First-principles data

InGaZnO₄ in the amorphous phase, In atom (bonded to 6 O; 2.66 Å from the defect) at interstitial H (charge +1; as a hydroxyl; nearest metals Zn at 2.4 Å, Zn at 2.5 Å, Zn at 2.5 Å, In at 2.7 Å and Ga at 2.9 Å)
functional: DFT (r2SCAN)
remark: not checked against measurements; a learned potential made the glass; without the cell's charged background, about 0.2 eV higher per unit of positive charge; with the core hole its sign may differ
In 1s binding energy shift in the initial-state approximation, relative to the In mean in the pristine film: -0.57 eV
initial-state In 1s core-level binding energy shift relative to the same atom in the defect-free structure: -0.01 eV